transition-state theory on RPBE//r²SCAN+rVV10 predicts that the reaction Si2H6(g) → SiH3* + SiH3* (dissociative adsorption) at the two atoms of one dimer (bare Si and bare Si) on otherwise bromine-covered silicon (001)-(2×1) surface (2.36 nm² cell) (remark: r2SCAN+rVV10 missed its lab check on barriers) has a log10 of the rate of crossing the barrier in s⁻¹ (from the gas at 1 Torr, per free site, 400 °C) of -8.0, a log10 of the rate of crossing the barrier in s⁻¹ (from the gas at 1 Torr, per free site, 600 °C) of -5.8, a log10 of the rate of crossing the barrier in s⁻¹ (from the gas at 1 Torr, per free site, 800 °C) of -4.5 and a log10 of the rate of crossing the barrier in s⁻¹ (from the gas at 1 Torr, per free site, 1000 °C) of -3.5.
transition-state theory on ωB97M-V//r²SCAN+rVV10 predicts that the reaction O-SiMe2(NMe2)* + H → O-SiMe2(NMeCH2)* + H2 (hydrogen abstraction by a radical; following O-H* + SiMe2(NMe2)2 → O-SiMe2(NMe2)* + HNMe2; the grafted Si is bonded to one O of the surface) on SiO$_{2}$(101) surface (α-cristobalite) bearing 4.9 OH/nm² as single silanols (1.63 nm² cell) (remark: not checked against measurements) has a log10 of the rate of crossing the barrier in s⁻¹ (from the gas at 1 Torr, per free site, 100 °C) of 2.1, a log10 of the rate of crossing the barrier in s⁻¹ (from the gas at 1 Torr, per free site, 200 °C) of 2.8, a log10 of the rate of crossing the barrier in s⁻¹ (from the gas at 1 Torr, per free site, 300 °C) of 3.2 and a log10 of the rate of crossing the barrier in s⁻¹ (from the gas at 1 Torr, per free site, 400 °C) of 3.6.